First-principles data

surface reaction HCOOH* → HCO* + OH* on Ir(211) precovered with 1.6 (Cp)/nm², simulation cell of 1.82 nm² in the surface plane by harmonic transition-state theory on RPBE//rev-vdW-DF2 → log10(k_1/s⁻¹), forward step, T = 200 °C 5.3, log10(k_1/s⁻¹), forward step, T = 300 °C 6.4, log10(k_1/s⁻¹), forward step, T = 400 °C 7.2, common logarithm of the rate constant of the back reaction in s⁻¹ per site, at 300 °C and unit coverages -0.2
reaction Ru(dmbd)(CO)3* → Ru(CH3C(CH)C(CH2)CH3)(CO)3* + H* on Ru(10-15) precovered with 5.9 O per nm², 1.69 nm² cell, dmbd: 2,3-dimethylbutadiene by harmonic transition-state theory on rev-vdW-DF2 (remark: this method missed its lab check on clean surfaces' barriers; the search may have missed a lower arrangement of the layer; may be too fast, as any rise to the separated fragments isn't counted) → log10(k_1/s⁻¹), forward step, T = 200 °C 1.8, log10(k_1/s⁻¹), forward step, T = 300 °C 3.8, log10(k_1/s⁻¹), forward step, T = 400 °C 5.3, log10 of the probability of reaction per impinging gas molecule at 300 °C, provided the layer does not block it 0.0
the reaction Rh(Me-amd)(CO)2* → Rh(CO)2* + Me-amd* on Rh(111) precovered with 10.2 O per nm², 1.57 nm² cell, Me-amd: N,N'-dimethylacetamidinate by harmonic transition-state theory on rev-vdW-DF2 (remark: this method missed its lab check on clean surfaces' barriers; DFT didn't follow the whole path; may be too fast, as any rise to the separated fragments isn't counted) → log10(k_1/s⁻¹), forward step, T = 200 °C 2.0, log10(k_1/s⁻¹), forward step, T = 300 °C 3.9, log10(k_1/s⁻¹), forward step, T = 400 °C 5.2, log10 of the probability of reaction per impinging gas molecule at 300 °C, provided the layer does not block it -1.8
ALD surface step H2* + F* → HF* + H* on Mo(321) with 10.8 nm⁻² of preadsorbed F, simulation cell of 1.11 nm² in the surface plane by harmonic transition-state theory on optB88-vdW//rev-vdW-DF2 (remark: the same calculation in rev-vdW-DF2 missed its lab check on clean surfaces' barriers) → log10(k_f/s⁻¹) at 200 °C, per site at unit coverages -0.4, log10(k_f/s⁻¹) at 300 °C, per site at unit coverages 1.4, log10(k_f/s⁻¹) at 400 °C, per site at unit coverages 2.6, common logarithm of the rate constant of the back reaction in s⁻¹ per site, at 300 °C and unit coverages 6.8